r²SCAN run on wurtzite BN (21-30), BN-terminated, with BN beneath, from the bulk band edges finished: E_vac − E_CBM = 0.90 eV [observed: BN (cubic, F-43m): electron affinity -0.3 eV]
HSE run on Ge2O3F2 (1 1 0) (P-1), O-terminated, with F (out of GeF), half a plane of F, Ge (out of GeF), Ge, O and O beneath, from the bulk band edges finished: E_vac − E_CBM = 5.74 eV